Simulation summary

one adsorbed Ir atom at a B-type step (triangular, {111}-like step face) on Ir(111) by transition-state theory on r2SCAN+rVV10 (remark: this method missed its lab check on barriers) -> Γ_edge per path for hops along the step foot at 25 °C 4.7e-06 s⁻¹, Γ_edge per path for hops along the step foot at 100 °C 0.015 s⁻¹, Γ_edge per path for hops along the step foot at 250 °C 140 s⁻¹, Γ_edge per path for hops along the step foot at 400 °C 23000 s⁻¹
one Rh atom on defect-free freestanding single-layer 1H-WS2 by RPBE on r2SCAN+rVV10 geometries (remark: the same calculation in r2SCAN+rVV10 missed its lab check) -> binding energy at the most stable site, relative to the free atom (positive = bound) 2.05 eV, ETS (through-sheet penetration, free atom = 0) 3.08 eV
amorphous indium zinc oxide with an atomic In:Zn ratio of 5:1, O atom (neighbours In at 2.14 Å (which has 6 O), In at 2.21 Å (5 O), In at 2.27 Å (5 O), In at 2.36 Å (5 O); 1.92 Å from the defect) at an O vacancy (charge +2; the missing O was bonded to 2 In and 1 Zn; nearest metals In at 1.9 Å, Zn at 2.0 Å, In at 2.2 Å, In at 3.0 Å and In at 3.2 Å) by HSE06 on r2SCAN geometries (remark: such values missed their lab check; a learned potential made the glass; the structure isn't a minimum in HSE06) -> nuclear quadrupole coupling constant C_Q of ¹⁷O -1.77 MHz, quadrupole asymmetry parameter η 0.27
Al3Sc in Pm-3m, free-standing (110) slab, 0.72 nm thick,, 5 atomic layers, Al-terminated on both sides, T = 300 K, transport along [001] by r2SCAN (remark: not checked against measurements) -> ballistic-limit G/W (chemical potential shift Δμ = -0.2 eV) 6.49 G₀/nm, ballistic-limit G/W (chemical potential shift Δμ = -0.1 eV) 7.35 G₀/nm, ballistic-limit G/W (chemical potential shift Δμ = +0.1 eV) 7.69 G₀/nm, ballistic-limit G/W (chemical potential shift Δμ = +0.2 eV) 7.70 G₀/nm
product complex of the gas-phase reaction Al(CH3CH(CH3)O)(CH3)2 + Si(OH)2(OSiH3)2 → Al(OSi(OH)(OSiH3)2)(CH3)2 + CH3CH(CH3)OH, singlet; second reactant: a molecular model of a geminal silanol; surface modeled: silica by ωB97M-V//ωB97X-D3(BJ) (remark: not checked against measurements) -> relative enthalpy at 298 K (vs. separated reactants) -153.8 kJ/mol
α-cristobalite SiO2(101) with 4.9 single silanols per nm², band of the bend of CH bonded to two C and Hf (the 6th highest in wavenumber of 6 such; 3 modes per cell) at the reacting site after the step O-H* + HfCp(NMe2)3 → O-Hf(C5H5)(NMe2)2* + HNMe2, 1.6 nm² cell by PBEsol (remark: such values missed their lab check in r2SCAN+rVV10; the product may have lower forms) -> intensity-weighted band centre (harmonic) 792 cm-1
Si, Mg on a lattice site (MgSi), charge 0, spin 1, about C3v symmetry, nucleus: Si with 4 Si at 2.35 to 2.36 Å, 5.81 Å from the atom with the most spin, mean of 6 alike by DD-PBE0 on HSE06 geometries (remark: the isotropic part lacks core polarization) -> A_iso(²⁹Si) -2.68 MHz, anisotropic part b of the silicon-29 hyperfine interaction (where A∥ = a + 2b) -1.16 MHz
monoclinic ZrO2, Li substituting for Zr (LiZr), spin state with total moment 0 μB for defect charge -1 and 1 μB for defect charge -2 by HISS (remark: one charge is never the lowest (negative U); from an extrapolated curve; such values missed their lab check) -> relaxation energy in charge state -1, from the equilibrium geometry of charge state -2 3.81 eV, relaxation energy in charge state -2, from the equilibrium geometry of charge state -1 4.54 eV
reaction cyclo[CH(SiCl3)CHCHCHCH]* → cyclo[CH(SiCl2)CHCHCHCH]* + Cl* on Si-terminated hexagonal MoSi2(10-11) by r2SCAN+rVV10//rev-vdW-DF2 (remark: the same calculation in rev-vdW-DF2 missed its lab check; the barrier may be too low, as DFT didn't follow the whole path) -> forward activation barrier from the adsorbed reactant 1.58 eV, transition-state energy relative to the gas-phase reactant 0.02 eV
gaseous IrOI2, name: diiodooxoiridium by CCSD(T)//ωB97X-D3(BJ) (remark: not checked against measurements; probably a little low, as the bonds to iodine come out too short) -> EA_v 2.51 eV, vertical detachment energy of the anion 3.13 eV
one B atom on free-standing monolayer h-BN with a divacancy, saddle-point configuration for penetration by RPBE-D3(0) on r2SCAN+rVV10 geometries (remark: changing places with one of the sheet's atoms may be far easier) -> net spin magnetic moment μs 1 μB
LaCl3 surface with (10-10) orientation, reaction La(CO)* + CO(g) → La(CO)2* at a top La atom (originally bonded to 8 Cl), 1.96 nm² slab cell by ωB97M-V//r2SCAN+rVV10 (remark: not checked against measurements; a state may be metastable) -> reaction energy of ligand uptake -0.02 eV
gaseous HfH2Cl2, name: dichlorodihydridohafnium by CCSD(T)//ωB97X-D3(BJ) (remark: not checked against measurements) -> ionization energy without geometry relaxation 11.26 eV, IE_ad (rearranged cation structure) 9.14 eV, EA_v 0.62 eV, adiabatic electron affinity EA_ad 0.86 eV, vertical detachment energy of the anion 1.40 eV
a-InGaZnO (In:Ga:Zn = 2:3:1), O atom (bonded to 2 Ga and 1 Zn at 1.84 to 1.94 Å), defect-free, melt-quenched sample 1 by LAK on r2SCAN geometries (remark: such values missed their lab check; a learned potential made the glass) -> nuclear quadrupole coupling constant C_Q of ¹⁷O 4.20 MHz
the reaction SiI2CH3* → SiICH3* + I* on Si-terminated TaSi2(10-12) by harmonic transition-state theory on RPBE//rev-vdW-DF2 (remark: the surface itself rearranges) -> log10 of the backward rate constant in site⁻¹ s⁻¹ at 300 °C and unit coverages 10.2
Ti in P6_3/mmc, fully relaxed (10-10)[-12-10] shear deformation by PBEsol (remark: not checked against measurements; in r2SCAN the structure is unstable, or nearly so, even before it's strained; sensitive to the electronic smearing; earlier instabilities weren't tested) -> critical engineering shear strain at the stress peak 8.8 %
surface reaction TiH* → Ti* + H* on the N/Ti-terminated TiN(100) surface by rev-vdW-DF2 (remark: this method puts whole depositions too far uphill) -> ΔE of reaction with adsorbates at infinite separation 0.85 eV
a-InGaZnO (In:Ga:Zn = 2:1:1), O atom (bonded to 2 In, 1 Ga and 1 Zn; 3.19 Å from the defect) at an O vacancy holding one H (charge +1; as H on metal; the missing O was bonded to 1 In, 1 Ga and 2 Zn; nearest metals In at 1.9 Å, Zn at 2.0 Å, Zn at 2.1 Å, Ga at 2.2 Å and Ga at 3.6 Å) by r2SCAN (remark: not checked against measurements; a learned potential made the glass; without the cell's charged background, about 0.2 eV higher per unit of positive charge; with the core hole its sign may differ) -> initial-state O 1s core-level binding energy shift relative to the O average in the defect-free film 0.41 eV, O 1s binding energy shift without final-state effects, relative to the same atom in the absence of the defect 0.04 eV
outward diffusion of O at the Al(111) surface, 2.0 O atoms/nm², from its most stable site up to 2.15 Å deep to that on the surface by r2SCAN+rVV10 + harmonic transition-state theory on rescaled rev-vdW-DF2 geometries and vibrations -> decadic logarithm of the 200 °C rate coefficient in s⁻¹ 0.2, decadic logarithm of the 300 °C rate coefficient in s⁻¹ 2.5, decadic logarithm of the 400 °C rate coefficient in s⁻¹ 4.1
GaN, F substituting for N (FN), +2 charge state, C_3v configuration by HSE06 at r2SCAN's lattice -> average F–Ga bond length (4 bonds of the defect F, 72-site supercell, single k-point) 2.216 Å
missing O atom near the interface of amorphous Al2O3 with amorphous InGaZn4O7, 6.7 Å from interface 2 in a-InGaZn4O7, coordinated by 1 Ga, 1 In and 1 Zn by TASK (remark: one site in one model; a metastable level in HSE06; the glass itself may hold the carrier; the same calculation in HSE06 missed its lab check) -> E(+1/0) − EV, with EV of amorphous InGaZn4O7 0.37 eV
the reaction MoO2(NH)Br2* → MoO2Br2* + NH* on Mo/N-terminated β-Mo2N(001) by harmonic transition-state theory on r2SCAN+rVV10//rev-vdW-DF2 (remark: the same calculation in rev-vdW-DF2 missed its lab check on barriers) -> log₁₀ of the forward rate constant kf (s⁻¹) at 200 °C -0.9, log₁₀ of the forward rate constant kf (s⁻¹) at 300 °C 1.6, log₁₀ of the forward rate constant kf (s⁻¹) at 400 °C 3.4, log10 of the backward rate constant in site⁻¹ s⁻¹ at 300 °C and unit coverages -9.8
Langmuir–Hinshelwood step RuOF4* + SiH3* → RuOF3* + SiH3F* on Ru(0001) by r2SCAN+rVV10//rev-vdW-DF2 (remark: the same calculation in rev-vdW-DF2 missed its lab check; only an estimate, as no saddle converged; a reactant or product has no intact minimum) -> barrier height from the separately adsorbed reactants 0.68 eV
extra indium atom in amorphous SiOₓ where x = 1.5, average of the lowest-energy sites of the cells by r2SCAN+rVV10 on r2SCAN geometries (remark: not checked against measurements; the glass is a bond-switching model) -> (+1/0) defect level above the top of the valence band 2.03 eV
H3PO4-induced Si–H bond breaking in the silicon model cluster Si(SiH3)3–H in water, reactants plus 3 explicit H2O, etchant conc. 1 M, direct non-adduct route by ωB97M-V/SMD//B3LYP-D4 (remark: this method missed its lab check) -> ΔG of the reactant complex vs. separated reactants (25 °C) 24.8 kJ/mol, ΔG‡ vs. separated reactants (Si–O formation, Si–H cleavage, 2 H transfers, 25 °C) 117.6 kJ/mol, ΔGPC relative to isolated reactants (T = 25 °C) -19.5 kJ/mol
substitutional Si on Sc sites at the Al3Sc(111)/O-terminated α-quartz SiO2(0001) coincidence interface, Γ = 1/0.87 atoms/nm², 3:4 interface supercell, twisted by 30°, SiO2 lattice strained 1.7% and 1.7% by RPBE (remark: not checked against measurements; an idealized interface, with no sites tried inside the SiO2; the partner has distorted; a lower structure may exist; the solute relaxes over 1 Å off that site) -> minimum segregation energy over all sites, relative to a substitutional site in bulk Al3Sc (negative if bound) -1.69 eV
sinoite (Si2N2O), B substituting for Si adjacent to F substituting for O (BSi–FO), charge 0, atom: Si with 1 F at 1.61 Å and 3 N at 1.70 to 1.71 Å, 1.6 Å from the defect by r2SCAN ΔSCF (remark: such values missed their lab check; the frozen core may make Si's shifts 10 to 20% too large) -> Si 2p XPS chemical shift relative to the defect-free host 0.26 eV, initial-state component of the silicon 2p XPS chemical shift, referenced to the defect-free host 0.17 eV, final-state contribution to the Si 2p core-level shift relative to the perfect crystal 0.09 eV
the gas-phase reaction MoO2Cl2 → MoOCl2 + O by a collision-limit estimate on ωB97M(2)//PBE0-D3(BJ) (remark: not checked against measurements) -> upper-limit estimate of log10(k∞ / s⁻¹) at T = 200 °C -49.0, upper-limit estimate of log10(k∞ / s⁻¹) at T = 300 °C -37.3, upper-limit estimate of log10(k∞ / s⁻¹) at T = 400 °C -29.0
RbAg5Se3 in P4/nbm, r2SCAN-relaxed structure by PBEsol (remark: its Fermi surface is small, so slight doping could change this greatly) -> ρλ along the a axis at constant λ 119 ×10⁻¹⁶ Ω m², c-axis ρ₀λ figure of merit in the constant-mean-free-path approximation 453 ×10⁻¹⁶ Ω m², product of bulk resistivity and electron mean free path ρ0λ (constant λ, conductivity averaged over directions) 158 ×10⁻¹⁶ Ω m²
surface decomposition of CF2C(O)CC(CF3)O* to CF3C(O)CC(CF)O* + F* on the Al termination of θ-CuAl2(001) by r2SCAN+rVV10//rev-vdW-DF2 (remark: not checked against measurements; the surface itself rearranges) -> ΔE of reaction with adsorbates at infinite separation -1.84 eV
RuAl in Pm-3m, Pt diffusion by exchange with a vacancy, substitutional on the Al site, paired with an Al vacancy, chemical potentials limited by the elemental phases or spontaneous vacancy formation, competing compounds neglected by PBEsol on r2SCAN geometries (remark: the same calculation in r2SCAN missed its lab check; a lower, disordered structure isn't counted; a structure wasn't relaxed in its final electronic state; an upper bound; the vacancy wasn't relaxed in its final electronic state; diffusion in real samples may be far faster) -> activation energy of diffusion with equilibrium vacancies, Ru-rich 5.62 eV, activation energy of diffusion with equilibrium vacancies, Al-rich 6.87 eV
Zr atom adsorbed on the surface of a freestanding 1T-ZrS2 monolayer by rev-vdW-DF2 (remark: not checked against measurements) -> formation energy of the neutral defect relative to hcp Zr 0.20 eV, E^f(q = 0) at the Zr-rich limit 0.20 eV, E^f(q = 0) at the S-rich limit 4.90 eV